Calculated properties

Formula; Space group; System; Method; Remark; Result
In-Ga-Zn oxide (amorphous, 3:2:1 metal atomic ratio); -; In atom (bonded to 5 O at 2.05 to 2.20 Å), defect-free, quenched sample 5; r2SCAN with semicore states; "such values missed their lab check, which had only other elements; a learned potential made the glass"; ¹¹⁵In NMR quadrupolar coupling parameter C_Q 322 MHz
CH₂OH on CO/Ir(211) at a precoverage of 9.1 CO/nm²; -; 1.09 nm² cell; rev-vdW-DF2; "this method missed its lab check on clean surfaces; the layer rearranges into a higher form than its reference, and a lower one may exist; an adsorbed state may be short-lived"; adsorption energy penalty vs. the clean surface (positive = weaker binding) 1.05 eV
Ru(C₆H₆)(chd)* to Ru(cyclo[CCHCHCHCHCH])(chd)* + H* conversion on the (101̄5) surface of ruthenium precovered with 5.9 NH per nm²; -; 1.69 nm² cell, chd: 1,3-cyclohexadiene; RPBE//rev-vdW-DF2; "the layer rearranges into a higher form than its reference, and a lower one may exist; the search may have missed a lower arrangement of the layer; the reactant is unbound in this method, so this means little"; reaction barrier measured from the adsorbed reactant 0.83 eV
reaction Rh(CH2CHCHCH2)(Cp)* → Rh(Cp)* + CH2CHCHCH2* on Rh(111) precovered with 5.7 NH per nm²; -; 1.57 nm² cell; harmonic transition-state theory on rev-vdW-DF2; "this method missed its lab check on clean surfaces' barriers; an adsorbate's ring lies on the surface, and has nearly left its metal; an adsorbed state may be short-lived; the barrier may be too high, as the path starts above the reactants' lowest state; the saddle has no imaginary mode on a rigid slab; DFT didn't follow the whole path; may be too fast, as any rise to the separated fragments isn't counted"; "log₁₀ of the forward rate constant kf (s⁻¹) at 200 °C 3.3; log₁₀ of the forward rate constant kf (s⁻¹) at 300 °C 5.0; log₁₀ of the forward rate constant kf (s⁻¹) at 400 °C 6.2"
bare ZrN(100) following hydrogen adsorption, 9.5 × 10¹⁴ cm⁻² H added; -; 0.84 nm² cell; r2SCAN+rVV10; from a provisional projection; "mean ICOHP in the starting surface of the zirconium–nitrogen back bonds that remain intact, surface Zr subsequently bonded to 2 added H -3.69 eV; mean ICOHP of remaining zirconium–nitrogen back bonds after the modification at surface Zr attached to 2 added H -3.25 eV"
[Pt(NH₃)(OH)₄(H₂O)]⁰(aq); -; octahedral, singlet; ωB97M-V/SMD//B3LYP-D4 with no outer waters; -; "Pt partial atomic charge (IAO) 1.70 e; intrinsic atomic orbital charge on the ammonia ligand 0.33 e; average net charge per OH⁻ ligand from IAO population analysis -0.56 e; net IAO charge on the coordinated water molecule 0.20 e; maximum hydrogen IAO charge 0.445 e"
aqueous-phase process H₃PO₄ + GeH(OH)(SiH₃)₂ → H₂O + P(O)(OH)₂(OGeH(SiH₃)₂); -; undissociated molecules at 1 mol/L in pure water, no explicit solvent; ωB97M-V/SMD//B3LYP-D4; checked against only a few measurements; "reaction Gibbs energy ΔrG at 25 °C -16.0 kJ/mol; electronic reaction energy -36.4 kJ/mol"
In-Ga-Zn oxide (amorphous, 5:1:6 metal atomic ratio); -; "O atom (bonded to 1 In and 3 Zn; 2.96 Å from the defect) at an O vacancy (charge 0; the missing O was bonded to 2 In and 2 Zn; nearest metals In at 1.6 Å, In at 1.9 Å, Zn at 2.3 Å, Zn at 2.7 Å and Zn at 2.9 Å)"; r2SCAN meta-GGA; "not checked against measurements; a learned potential made the glass; with the core hole its sign may differ"; "initial-state O 1s core-level binding energy shift relative to the O average in the defect-free film -0.20 eV; ΔEB(O 1s, initial state) with respect to the same site in the defect-free cell -0.19 eV"
outward H diffusion at the mixed Si/Ti-terminated (131) surface of C54-TiSi₂; -; axes a < b < c, 1.4 H atoms/nm², from its most stable site 2.15 to 4.3 Å deep to that up to 2.15 Å deep; r2SCAN+rVV10 on rescaled rev-vdW-DF2 geometries; not checked against measurements; Ea (overall, without ZPE) 0.39 eV
monoclinic HfO2; P21/c; Lu on Hf's site next to Sn on Hf's site, charge 0, spin 1/2, about C1 symmetry, nucleus: O with 3 Hf at 2.05 to 2.13 Å, 2.76 Å from the atom with the most spin; HSE06 hybrid DFT; -; "smallest-magnitude principal value of the ¹⁷O hyperfine tensor 0.90 MHz; ¹⁷O principal hyperfine coupling constant (middle by magnitude) 0.93 MHz; ¹⁷O A-tensor eigenvalue of largest magnitude -10.3 MHz; A_iso^core(¹⁷O) 2.94 MHz"
In-Ga-Zn oxide (amorphous, 2:1:1 metal atomic ratio); -; "O atom (bonded to 2 In, 1 Ga and 1 Zn; 2.86 Å from the defect) at interstitial H (charge +1; as a hydroxyl; nearest metals Zn at 2.5 Å, In at 2.6 Å, Zn at 2.7 Å, Ga at 2.9 Å and Zn at 2.9 Å)"; r2SCAN meta-GGA; "such values missed their lab check; a learned potential made the glass; includes a lasting rearrangement of the glass"; "C_Q (e²qQ/h) of ¹⁷O -1.42 MHz; quadrupolar asymmetry parameter ηQ 0.32"
an O vacancy near the interface of amorphous Al2O3 on monolayer MoS2; -; 4.4 Å into the amorphous Al2O3 from interface 1, at a site bonded to 3 Al, Fermi level at the VBM of monolayer MoS2, against O2 molecules; HISS; "one site in one model; includes a wider rearrangement of the stack; not converged with the cell's size; a lower structure may be missing; not checked against measurements"; formation energy of the defect with charge q = +2 1.34 eV
amorphous ternary oxide containing indium and gallium in a mole ratio of 1 to 5; -; In atom (bonded to 6 O at 2.12 to 2.25 Å), defect-free, quenched sample 6; LAK on r2SCAN geometries; "such values missed their lab check, which had only other elements; a learned potential made the glass"; ¹¹⁵In NMR quadrupolar coupling parameter C_Q -118 MHz
TS3 structure on the In–O cleavage pathway of In(OH)₂(H₂O)-OIn(OH)₂(H₂O) (a molecular model of In₂O₃) reacting with H₃PO₄ in water; -; "3 further explicit waters, etchant at 1 mol/L, a path on which the metal first binds the new group; at this point: In-O breaks"; ωB97M-V/SMD//B3LYP-D4; -; "Wiberg bond order between the central In and the leaving O 0.06; IAO-derived charge of the indium center 1.59 e; IAO-derived partial atomic charge on the O being displaced -0.90 e"
sapphire (alumina); -; V_{O}-Ga_{Al} associate, charge -1, spin 1/2, about C1 symmetry, nucleus: Al with 5 O at 1.79 to 2.09 Å, 2.51 Å from the atom with the most spin; HSE06 hybrid DFT; the isotropic part lacks core polarization; "principal ²⁷Al hyperfine coupling of smallest magnitude 277 MHz; intermediate-magnitude principal component of A(²⁷Al) 277 MHz; largest-magnitude principal value of the ²⁷Al hyperfine tensor 323 MHz"
gaseous Ru(cod); -; name: (1,5-cyclooctadiene)ruthenium; binary-encounter-Bethe (BEB) theory on G0W0 levels//ωB97X-D3(BJ); not checked against measurements; "peak value of the total electron ionisation cross-section Q_ion 31.9 Å²; electron energy E_max at peak ionization cross section 68 eV"
InAl3P4; P-43m; C on In's site, an ordered alloy, with the pure elements as reservoirs; r2SCAN with HSE06 band edges; not checked against measurements; "formation energy for EF in the middle of the band gap 4.40 eV; preferred defect charge q with the electron chemical potential at mid-gap 1 e"
ζ-niobium pentoxide; -; vanadium substitutional on Nb; HSE06 hybrid DFT; "the carriers may be the host's own; a charge may not be stable; a further charge may be stable; this method missed its lab check"; highest stable charge state 2 e
unsupported 6-cation-layer Hf₀.₅Zr₀.₅O₂ (001) slab cleaved from the monoclinic P21/c phase; -; Hf and Zr in alternate planes, 2×1 cell, bare, doped with 2 Y for Hf and 1 O vacancy per 53 Å² cell, dopants in the middle layers; LDA on r2SCAN+rVV10 geometries; "not checked against measurements; its sign can depend on which middle layer the dopants took"; vacuum-level offset relative to its undoped value (high-E_vac face minus low-E_vac face, labelled prior to doping) 0.11 eV
β-gallium oxide; -; Ca_{Ga}, charge 0, spin 1/2, on the Ga site with 6 O at a mean 2.00 Å, about C1 symmetry, nucleus: O with 2 Ga at 1.91 to 2.07 Å and 1 Ca at 2.32 Å, with the most spin; HSE06 hybrid DFT; -; "smallest-magnitude principal value of the ¹⁷O hyperfine tensor 70.3 MHz; ¹⁷O principal hyperfine coupling constant (middle by magnitude) 73.4 MHz; ¹⁷O A-tensor eigenvalue of largest magnitude -308 MHz; A_iso^core(¹⁷O) 107 MHz"
the gas-phase ion-pair formation e⁻ + Ti(NH2)(NMe2) → Ti(NH2)⁻ + NMe2⁺ (rearranged) + e⁻; -; -; ωB97M-V//ωB97X-D3(BJ); "not checked against measurements; a structure keeps a stray imaginary mode"; thermochemical threshold at 0 K 8.50 eV
amorphous In-Ga-Zn oxide (In:Ga:Zn = 2:1:3); -; "O atom (bonded to 2 In and 2 Zn; 2.61 Å from the defect) at an O vacancy holding one H (charge +1; as H on metal; the missing O was bonded to 4 In; nearest metals In at 2.1 Å, In at 2.2 Å, In at 2.4 Å, In at 2.7 Å and Zn at 3.0 Å)"; r2SCAN meta-GGA; "not checked against measurements; a learned potential made the glass; without the cell's charged background, about 0.2 eV higher per unit of positive charge; with the core hole its sign may differ"; "initial-state O 1s core-level binding energy shift relative to the O average in the defect-free film -0.39 eV; ΔEB(O 1s, initial state) with respect to the same site in the defect-free cell 0.27 eV"
Si(111) with a full monolayer of H in on-top sites; -; "band of the Hf-N stretch of N bonded to two C and Hf (mixed with the rock of CH3 bonded to C; 2 modes per cell) at the reacting site after the step Si-H* + Hf(NEtMe)4 → Si-Hf(NEtMe)3* + HNEtMe, 1.2 nm² cell"; DFT (PBEsol); the product may have lower forms; average length of the stretching bonds 2.007 Å
ligand redistribution RuHCl(CO)₃(g) + BH₃(g) → RuH₂(CO)₃(g) + BH₂Cl(g); -; -; ωB97X-D3(BJ); -; "newly formed Ru–H bond distance in product 1 1.54 Å; Mayer bond order of the new Ru-H bond in the first product 0.90; Hirshfeld charge q(Ru) in the first product 0.21 e"